{"compound": "low-density amorphous InGaZnO4 (5.24 g/cm³)", "system": "Zn atom (neighbours O at 1.92, 1.92, 2.04 and 2.22 Å; nearest metal Zn at 2.95 Å), defect-free, quenched sample 2", "method": "r2SCAN ΔSCF", "remark": "not checked against measurements; a learned potential made the glass", "Zn 2p XPS binding energy shift vs. the mean over Zn atoms in the defect-free film [eV]": 0.13}